With hybrid DFT (HSE06), we obtain for Li1 Te2 V1 (#194) (remark: doubtful) a hole effective mass (harmonic mean over directions) of 0.520 m_0.
Calculations on O6 Pb2 Sn1 Ti1 (#225) with r2SCAN+rVV10 yield a hole effective mass (harmonic mean over directions) of 0.557 m_0.
Calculations on C20H10N2 (P-1) (at 2 GPa) with DFT (LDA) yield a hole effective mass (harmonic mean over directions) of 2.475 m_0.
Calculations on MnC18N5H16O4 (#2) (+4.5% uniaxial strain along [001], other dimensions held) with r2SCAN+rVV10 (remark: doubtful) yield a hole effective mass (harmonic mean over directions) of 1.416 m_0.
Calculations on Cs4 O4 Rh1 (#12) with N12 (remark: doubtful) yield a hole effective mass (harmonic mean over directions) of 3.117 m_0.
Calculations on C4Si (R3m) (+2.4% uniaxial strain along [0001], other dimensions held) with DFT (r2SCAN) yield a hole effective mass (harmonic mean over directions) of 0.517 m_0, a strain energy per atom of 11.12 meV atom⁻¹ and a σ (uniaxial, tension positive) of 19.31 GPa.
Calculations on Ba1 La2 Nb2 O9 (#139) (-0.5% uniaxial strain along [100]) with DFT (PBEsol) (remark: doubtful) yield a hole effective mass (harmonic mean over directions) of 1.676 m_0.
With MS2, we obtain for GaVO4 (I41/amd) a hole effective mass (harmonic mean over directions) of 1.883 m_0.
Calculations on Ag2 La1 S1 Sb1 Te3 (#6) (on the lattice of Na2LaSbTe3S) with AM05 (remark: doubtful) yield a hole effective mass (harmonic mean over directions) of 0.330 m_0.
Calculations on Al5As3Se3 (Pmm2) with DFT (r2SCAN) yield a hole effective mass (harmonic mean over directions) of 0.985 m_0.
Calculations on Be4 S5 Zn1 (#119) with mBJ yield a hole effective mass (harmonic mean over directions) of 0.713 m_0.
With DFT (PBEsol), we obtain for B2 O4 Sr1 (#66) (on the lattice of CaB2O4) a hole effective mass (harmonic mean over directions) of 1.367 m_0 and an optical transition energy (median) of 13.62 eV.
Calculations on c-Hf3N4 (+1.2% uniaxial strain along [111]) with MGGAC yield a hole effective mass (harmonic mean over directions) of 0.527 m_0.
With r2SCAN+rVV10, we obtain for Ba2CrNbO6 (Fm-3m) (-1.6% uniaxial strain along [111]) (remark: not the ground state; doubtful) a hole effective mass (harmonic mean over directions) of 2.873 m_0.
Calculations on C4H20Cl6Ir2O6 (#2) (+3% uniaxial strain along [100]) with rVV10 (remark: doubtful) yield a hole effective mass (harmonic mean over directions) of 8.764 m_0.
Calculations on Ge1 S3 Sr2 (#15) (on the lattice of Sr2SnS3) with DFT (PBEsol) yield a hole effective mass (harmonic mean over directions) of 1.268 m_0.
With AM05, we obtain for Ba1 Hf1 O8 Sb2 (#164) a hole effective mass (harmonic mean over directions) of 2.391 m_0.
Calculations on Al4 As3 Cd1 Sb1 Se1 (#6) (+2.25% biaxial strain in the (100) plane) with DFT (PBEsol) yield a hole effective mass (harmonic mean over directions) of 0.230 m_0, a strain energy per atom of 9.763 meV atom⁻¹ and an avg. in-plane stress (+ = tension) of 2.756 GPa.
Calculations on O2 Sr1 (#139) (at 12 GPa) with DFT (r2SCAN) (remark: doubtful) yield a hole effective mass (harmonic mean over directions) of 2.236 m_0.
Calculations on As1 S3 Sn1 (#148) (on the lattice of SnPS3) with r2SCAN+rVV10 yield a hole effective mass (harmonic mean over directions) of 0.701 m_0.
With DFT (LDA), we obtain for Ce1 Cl6 Cs2 (#225) (remark: doubtful) a hole effective mass (harmonic mean over directions) of 2.137 m_0.
With optPBE-vdW, we obtain for AsS2 (C2/m) a hole effective mass (harmonic mean over directions) of 0.340 m_0.
With DFT (r2SCAN), we obtain for Ag1 Li1 Sc2 Se4 (#46) a hole effective mass (harmonic mean over directions) of 0.592 m_0.
Experiment gives Se (trigonal, P3121) at ambient pressure a hole mass of 1.4 m_e (density-of-states). With rev-vdW-DF2, we obtain for Se (#15) (at 4 GPa) a hole effective mass (harmonic mean over directions) of 0.339 m_0.